Calculated properties

transition-state theory on HSE06-D3(BJ)//r²SCAN+rVV10 gives the reaction C4H9S* + H2 → BuSH + H* at a full inhibitor layer of butanethiol (bound by BuSH + OH* → C4H9S* + H2O; 4.1 per nm²) on native oxide of molybdenum, modeled as amorphous MoO3 with 4.1 OH per nm² (1.46 nm² cell, gas at 10 Pa) (remark: r2SCAN+rVV10 missed its lab check on layers' densities and losses; a lower path may exist; one patch of a glass that a learned potential made; the loss may only thin the layer) a log10(net TOF / s⁻¹) at 150 °C, without competing reactions of -14.1, a log10(net TOF / s⁻¹) at 250 °C, without competing reactions of -10.9, a log10(net TOF / s⁻¹) at 350 °C, without competing reactions of -8.7 and a log10(net TOF / s⁻¹) at 450 °C, without competing reactions of -7.1. transition-state theory on rev-vdW-DF2//r²SCAN+rVV10 predicts that the reaction O-H* + Hf(OiPr)4 → O-Hf(OiPr)3* + iPrOH (Hf(OiPr)4 = tetraisopropoxohafnium) at a full inhibitor layer of (dimethylamino)trimethylsilane (bound by SiMe3(NMe2) + H* → SiC3H9* + C2H7N; 2.5 per nm²) on amorphous HfO2 with 6.7 OH per nm² (1.19 nm² cell, gas at 10 Pa) (remark: not checked against measurements; a surface atom is drawn up, over an unknown barrier; crowded by its periodic images; from a constrained structure, not a true saddle; one patch of a glass that a learned potential made; the top may be a constrained point on the way into the layer; with estimated vibrations) has a log10(net TOF / s⁻¹) at 150 °C, without competing reactions of -9.0, a log10(net TOF / s⁻¹) at 250 °C, without competing reactions of -8.1 and a log10(net TOF / s⁻¹) at 350 °C, without competing reactions of -7.5. transition-state theory on HSE06-D3(BJ)//r²SCAN+rVV10 gives the reaction O-H* + GaCl3 → O-GaCl2* + HCl at a full inhibitor layer of (dimethylamino)trimethylsilane (bound by SiMe3(NMe2) + H* → SiC3H9* + C2H7N; 2.8 per nm²), less one molecule per cell, on a-SiO2 slab with 4.1 surface OH per nm² (1.45 nm² cell, gas at 10 Pa) (remark: not checked against measurements; one patch of a glass that a learned potential made; the slab has a lower form; with estimated vibrations) a log10(net TOF / s⁻¹) at 150 °C, without competing reactions of 1.7, a log10(net TOF / s⁻¹) at 250 °C, without competing reactions of 1.5 and a log10(net TOF / s⁻¹) at 350 °C, without competing reactions of 1.1. transition-state theory on optB88-vdW//r²SCAN+rVV10 gives the reaction [C8H18O3P]H* + MoCl5 → [C8H18O3P]MoCl4* + HCl at a full inhibitor layer of octylphosphonic acid (bound by OctPO3H2 → OctPO3H2*; 4.5 per nm²) on a-Al2O3 slab with 7.2 surface OH per nm² (1.11 nm² cell, gas at 10 Pa) (remark: not checked against measurements; a chelated product may be lower; from a constrained structure, not a true saddle; one patch of a glass that a learned potential made; the reference layer relaxed to a lower form; the slab has a lower form; with estimated vibrations) a log10(net TOF / s⁻¹) at 250 °C, without competing reactions of -22.9, a log10(net TOF / s⁻¹) at 400 °C, without competing reactions of -18.4 and a log10(net TOF / s⁻¹) at 550 °C, without competing reactions of -15.4. transition-state theory on r²SCAN+rVV10 gives the reaction C8H10N* + H2 → PhNMe2 + H* at a full inhibitor layer of N,N-dimethylaniline (bound by PhNMe2 → C8H10N* + ½ H2; 2.0 per nm²) on bare W(110) (1.48 nm² cell, gas at 10 Pa) (remark: this method missed its lab check on layers' densities and losses; other bonds change too; the loss may only thin the layer) a log10(net TOF / s⁻¹) at 150 °C, without competing reactions of -25.1, a log10(net TOF / s⁻¹) at 250 °C, without competing reactions of -16.2, a log10(net TOF / s⁻¹) at 350 °C, without competing reactions of -10.3 and a log10(net TOF / s⁻¹) at 450 °C, without competing reactions of -6.4. transition-state theory on r²SCAN+rVV10 predicts that the reaction HfCp(OMe)3 → Hf(C5H5)(OMe)2* + OMe* (HfCp(OMe)3 = (cyclopentadienyl)trimethoxohafnium) at a full inhibitor layer of acetic acid (bound by AcOH → C2H3O2* + ½ H2; 6.7 per nm²), less one molecule per cell, on clean Cu(111) (1.48 nm² cell, gas at 10 Pa) (remark: not checked against measurements; the inhibitors move aside, over an unknown barrier; the product can fall back, so it assumes a further step that takes 1 s; with estimated vibrations) has a log10(net TOF / s⁻¹) at 150 °C, without competing reactions of -6.2, a log10(net TOF / s⁻¹) at 250 °C, without competing reactions of -8.2 and a log10(net TOF / s⁻¹) at 350 °C, without competing reactions of -9.5. transition-state theory on r²SCAN+rVV10 gives the reaction C4H9S* + H2 → BuSH + H* at a full inhibitor layer of butanethiol (bound by BuSH + OH* → C4H9S* + H2O; 3.8 per nm²) on disordered RuO2 layer on Ru(0001), with 3.8 OH per nm² (a model of ruthenium's native oxide) (1.57 nm² cell, gas at 10 Pa) (remark: this method missed its lab check on layers' densities and losses; a structure isn't fully relaxed; its electronic state is in doubt; one patch of a glass that a learned potential made; other bonds change too; the loss may only thin the layer) a log10(net TOF / s⁻¹) at 150 °C, without competing reactions of -11.2, a log10(net TOF / s⁻¹) at 250 °C, without competing reactions of -7.4, a log10(net TOF / s⁻¹) at 350 °C, without competing reactions of -4.9 and a log10(net TOF / s⁻¹) at 450 °C, without competing reactions of -3.5. transition-state theory on r²SCAN+rVV10 gives the reaction Ru(tmm)(CO)3 → C7H5O3Ru* + H* (by C-H scission; Ru(tmm)(CO)3 = tricarbonyl(trimethylenemethane)ruthenium) at a full inhibitor layer of butanal (bound by butanal → C4H7O* + ½ H2; 6.1 per nm²), less one molecule per cell, on clean Co(0001) (1.47 nm² cell, gas at 10 Pa) (remark: not checked against measurements; an unconfirmed saddle; assumes that the H is carried off; the inhibitors move aside, over an unknown barrier; the reference layer relaxed to a lower form; the top may be a constrained point on the way into the layer; with estimated vibrations) a log10(net TOF / s⁻¹) at 150 °C, without competing reactions of -16.0, a log10(net TOF / s⁻¹) at 250 °C, without competing reactions of -13.2 and a log10(net TOF / s⁻¹) at 350 °C, without competing reactions of -11.3. transition-state theory on rev-vdW-DF2//r²SCAN+rVV10 gives the reaction HfCl4 → HfCl3* + Cl* at a full inhibitor layer of isopropanol (bound by iPrOH → C3H7O* + ½ H2; 3.8 per nm²) on clean Ru(0001) (1.57 nm² cell, gas at 10 Pa) (remark: not checked against measurements; from a constrained structure, not a true saddle; the inhibitors move aside, over an unknown barrier; the top may be a constrained point on the way into the layer; with estimated vibrations) a log10(net TOF / s⁻¹) at 250 °C, without competing reactions of -1.6. transition-state theory on HSE06-D3(BJ)//r²SCAN+rVV10 predicts that the reaction O-H* + Ru(EtCp)(dmpd) → O-Ru(EtCp)* + Hdmpd (Ru(EtCp)(dmpd) = (2,4-dimethylpentadienyl)(ethylcyclopentadienyl)ruthenium) on model native oxide of W: a-WO3, 4.1 OH nm⁻² (1.46 nm² cell, gas at 10 Pa) (remark: r2SCAN+rVV10 missed its lab check on sticking probabilities; a lower path may exist; one patch of a glass that a learned potential made; the saddle may be that of another motion) has a log10(net TOF / s⁻¹) at 150 °C, without competing reactions of 4.1, a log10(net TOF / s⁻¹) at 250 °C, without competing reactions of 4.1, a log10(net TOF / s⁻¹) at 350 °C, without competing reactions of 4.0 and a log10(net TOF / s⁻¹) at 450 °C, without competing reactions of 3.8. transition-state theory on optB88-vdW//r²SCAN+rVV10 gives the reaction Ru(CO)3(C4H5)* + H2 → Ru(CO)2(C4H5)(H2)* + CO on wurtzite CoO(0001) with 5.7 bridging OH per nm² (a model of cobalt's native oxide), carrying the product of Ru(tmm)(CO)3 → C7H5O3Ru* + H* (by C-H scission, and then H2O leaves to the gas, taking the surface's OH with it) (1.40 nm² cell, gas at 10 Pa) (remark: not checked against measurements; a lower path may exist; the precursor's own reaction is doubtful; this method nearly closes the oxide's gap) a log10(net TOF / s⁻¹) at 150 °C, without competing reactions of -12.5, a log10(net TOF / s⁻¹) at 250 °C, without competing reactions of -9.6, a log10(net TOF / s⁻¹) at 350 °C, without competing reactions of -7.5 and a log10(net TOF / s⁻¹) at 450 °C, without competing reactions of -6.1. transition-state theory on rev-vdW-DF2//r²SCAN+rVV10 predicts that the reaction MoO2Cl2 → MoO2Cl* + Cl* at a full inhibitor layer of butanethiol (bound by BuSH → C4H9S* + ½ H2; 5.0 per nm²), less one molecule per cell, on molybdenum (110) surface with an ordered (2×1) oxygen adlayer in three-fold hollows at half-monolayer coverage (1.82 nm² cell, gas at 10 Pa) (remark: not checked against measurements; from a constrained structure, not a true saddle; the product can fall back, so it assumes a further step that takes 1 s; the reference layer relaxed to a lower form; the top may be a constrained point on the way into the layer; with estimated vibrations) has a log10(net TOF / s⁻¹) at 250 °C, without competing reactions of -15.6, a log10(net TOF / s⁻¹) at 400 °C, without competing reactions of -15.4 and a log10(net TOF / s⁻¹) at 550 °C, without competing reactions of -15.3.